First-principles data

LAK on r2SCAN geometries run on amorphous oxide of In and Ga in the atomic ratio 1:1, O atom (bonded to 2 In and 2 Ga; 3.68 Å from the defect) at interstitial H (charge +1; as a hydroxyl; nearest metals Ga at 2.4 Å, Ga at 2.5 Å, In at 2.5 Å, In at 2.6 Å and Ga at 3.1 Å) (remark: such values missed their lab check; a learned potential made the glass; the sign means little, as η is near 1) finished: ¹⁷O quadrupole coupling C_Q (eQV_zz/h) = 2.35 MHz